Calculated properties

Formula, System, Theory, Remark, "Ga 2p chemical shift in binding energy, referenced to the average of all Ga sites in the defect-free film [eV]"
melt-quenched amorphous InGaZnO4 (quench rate 270 K/ps), "Ga atom (neighbours O at 1.83, 1.85 and 1.86 Å; H at 1.64 Å; nearest metal Zn at 2.83 Å; 1.64 Å from the defect) at an O vacancy holding two H (charge 0; as two H on metals; the missing O was bonded to 2 In, 1 Ga and 1 Zn; nearest metals Ga at 1.8 Å, In at 2.2 Å, In at 2.3 Å, Zn at 2.3 Å and In at 3.6 Å)", LAK ΔSCF on r2SCAN geometries, not checked against measurements; a learned potential made the glass, 0.13